Calculated properties

When a (101) slab of Ti2La3N6 (I4/mmm) (film 3.9 angstroms in thickness) is calculated with DFT (LDA) (remark: doubtful: it includes the strain energy of another functional's geometry), the E_surf is 1.37 J/m2.
When NbMo2WC4 (Imm2) is calculated with DFT-r2SCAN, the density is 10.04 g cm⁻³, the mean nearest-neighbor separation is 2.184 angstrom, the cell length a is 5.681 angstrom, the unit-cell parameter b is 5.884 angstrom, the cell parameter along the c axis is 10.23 angstrom and the mean interatomic distance between niobium and its 6 nearest neighbouring atoms is 2.253 angstrom.
We ran SOGGA11 on Al3Tl6AgMg2Ca3 (F222) (remark: doubtful: it includes the strain energy of another functional's geometry) and found that its formation energy referenced to the I-4m2 phases of CaMgTl2Al and CaAgTl2Al is -2.377 meV/atom.
We ran MACE-MPA-0 (machine-learned potential) on CoFe3Ta2 (P63/mmc) and found that its formation enthalpy is -0.21 eV per atom.
We ran SevenNet-0+D3(BJ) (machine-learned potential) on Sb4O2S2TeSe (Cm) and found that its V/N is 23.1 Å³/atom.
When a (100) slab of Sc2Te3 (Fddd) (film 4.1 angstroms in thickness) is calculated with HSEsol, the electron affinity (EA) is 4.01 eV.
When Ge substituting for Ga in In2GaP2Sb (Imm2) (1 in 5) is calculated with DFT-r2SCAN, the cell length a is 4.245 angstrom, the unit-cell parameter b is 12.60 angstrom, the cell parameter along the c axis is 6.024 angstrom, the ⟨dNN⟩ (dopant site, 4-fold coordination) is 2.534 angstrom and the ΔV/V (per-atom volumes) is 0.991 %.
We ran DFT-PBEsol on the (11-20) surface of AlSiCN (P3m1) (6.2 Å film) and found that its E_surf is 2.56 J/m2.